formula  symmetry  case  theory  remark  result
Nd3BiO4Cl4  Pmm2  -  DFT-HSE06  4f levels left out  computed least direct gap 5.03 eV
DyCoSi3  P-6m2  (11-20) surface, no spin  DFT-r2SCAN  -  work function 4.05 eV
CuBr, doped with 10^19.4 cm⁻³ Li, grown at 200 °C with anion share 1 and 10^−3 bar of hydrogen, annealed at 200 °C  -  -  VASP (PBEsol with hybrid band edges)  hydrogen from H2 or its compound with the anion, whichever gives it the lower chemical potential; a lower limit  log10 of the solubility per cm³ 21.50
CsPd3Bi2  R-3m  -  r²SCAN+rVV10  -  formation energy -0.30 eV per atom
Si: the Si(001) surface with 2 Cl and 2 H added, structure f8907c  -  -  Ours   (PBEsol)  -  energy from the start -1.60 eV
Si displaced from its lattice site in GaSb at −2% strain  -  -  VASP (LDA)  -  displacement threshold 5.68 eV; barrier against return 0.667 eV; pair's relaxation volume -13.9 Å³
GaAs with 42% GaP, doped with 10^19.3 cm⁻³ Zn, grown at 1000 °C with anion share 0.6 and 10^−1 bar of hydrogen, annealed at 475 °C  -  -  HSE (33% exact exchange) defect energies in mass action  -  log10 of the holes per cm³ 19.30; supersaturation -0.369 eV
titanium(IV) selenide  P6_3mc  -  rev-vdW-DF2  -  net magnetic moment 0.00 μB per atom
palladium diphosphide  C2/c  (100)-oriented surface  RPBE  -  adsorption energy of H by RPBE -0.75 eV; adsorption energy of S by RPBE 0.03 eV; adsorption energy of H less that of S by RPBE -0.78 eV
RaBa3O4  I-43m  -  DFT-r2SCAN  -  density 6.67 g/cm³; energy above competing phases 3 meV/atom; cohesive energy 5.07 eV/atom
Sr4CdRe2O12  R-3  -  DFT-r2SCAN  -  density 6.73 g/cm³; cohesive energy 5.47 eV/atom
ThRu3B2  P6/mmm  -  DFT-PBE  -  net magnetic moment 0.00 μB per atom